Simulation summary

Compound	Symmetry	System	Method	Remark	Result
ordered Hf0.5Zr0.5S1.75Se0.25	Cm, #8	-	v2-sregTM	-	harmonic average of the effective mass of holes over crystal directions 0.768 m_e
CoFCl	P2_1/m, #11	-	HSE06	doubtful	harmonic average of the effective mass of holes over crystal directions 3.695 m_e
ordered Mg0.2Cd0.8S0.6Te0.4	Cm, #8	-	r²SCAN	-	harmonic average of the effective mass of holes over crystal directions 0.347 m_e
CsHSe	P2_1/m, #11	-	LDA	-	harmonic average of the effective mass of holes over crystal directions 0.879 m_e
Zn2SnCdTe4	I-4, #82	-	LDA	-	harmonic average of the effective mass of holes over crystal directions 0.478 m_e
Cd3Hg2SeTe4	R3m	-	r2SCAN+D3(BJ)-ATM	doubtful: the gap is so narrow that the bands may be inverted	harmonic average of the effective mass of holes over crystal directions 0.074 m_e
Ru2SbAsS2	P2_1, #4	-	PBEsol	doubtful	harmonic average of the effective mass of holes over crystal directions 0.989 m_e
PtPdCa2O6	P312, #149	-	r²SCAN	doubtful	harmonic average of the effective mass of holes over crystal directions 2.853 m_e
Sb2STe2	R-3m	sheet, 1 layer	r2SCAN+D3(BJ)	-	harmonic average of the effective mass of holes over crystal directions 0.256 m_e
BiInS	C2/m, #12	-	MS-PBEl	-	harmonic average of the effective mass of holes over crystal directions 0.200 m_e
InMnLa3S7	P6_3, #173	-	r2SCAN+rVV10	not the ground state	harmonic average of the effective mass of holes over crystal directions 2.730 m_e; largest atomic spin magnetic moment 4.405 μB
InBN2	I-42d, #122	-	LDA	doubtful	harmonic average of the effective mass of holes over crystal directions 0.506 m_e
ordered MgZnSi0.5Ge0.5O4	Cm, #8	-	PBEsol	doubtful	harmonic average of the effective mass of holes over crystal directions 3.278 m_e
CdSrCa3O5	Cm	-	r²SCAN	doubtful	harmonic average of the effective mass of holes over crystal directions 1.543 m_e
Sr3CaN2H2	R-3m	-	r²SCAN	doubtful	harmonic average of the effective mass of holes over crystal directions 3.449 m_e
Ba4TeSeH4	Cmmm, #65	-	r²SCAN	doubtful	harmonic average of the effective mass of holes over crystal directions 1.753 m_e
Pt2SSe2Te	P21	sheet, 3 layers	rev-vdW-DF2	-	harmonic average of the effective mass of holes over crystal directions 0.860 m_e
AlAuS2	C2/c, #15	-	mTASK	-	harmonic average of the effective mass of holes over crystal directions 0.475 m_e
Pb4CaTeSe4	I4/m, #87	-	PBEsol	doubtful	harmonic average of the effective mass of holes over crystal directions 0.234 m_e
BaSbO3	C2/m, #12	-	LDA	doubtful	harmonic average of the effective mass of holes over crystal directions 0.641 m_e
Al5InGa2Sb4As4	P1	-	HISS+SOC	-	harmonic average of the effective mass of holes over crystal directions 0.210 m_e; ΔE_mix vs. Cm Al5Ga3Sb4As4 and Cm Al5In3Sb4As4 5.646 meV atom⁻¹
Cs2Pb2STe2	C2/m	-	r2SCAN+SOC	doubtful	harmonic average of the effective mass of holes over crystal directions 1.228 m_e
ZrTeS4	C2/m	sheet, 3 layers	GLLB-SC	-	harmonic average of the effective mass of holes over crystal directions 0.321 m_e
SiAsS	P-1, #2	atomically thin sheet, 4 layers	rev-vdW-DF2	-	harmonic average of the effective mass of holes over crystal directions 3.132 m_e